Simulation summary

## MnNiIrPt (Pmmm, #47), cell parameters taken from VNiIrPt
DFT-HSE06 results
net magnetic moment: 1.44 μB per atom

## InAl2N3 (I-4m2, #119), biaxially strained by +0.5% in the (001) plane
DFT-r2SCAN results
strain normal to the (001) plane: -0.603 %

## Ta3AlC2 (P63/mmc), +1.5% uniaxial strain along [0001]
PET-OMAD-S (machine-learned potential) results
energy relative to the unstrained cell: 2.347 meV/atom
uniaxial stress, positive in tension: 3.971 GPa

## WHfSi2 (P21/m, #11)
DFT-HSE06 results
density of states within about 0.2 eV of the Fermi level: 0.172 states/eV per atom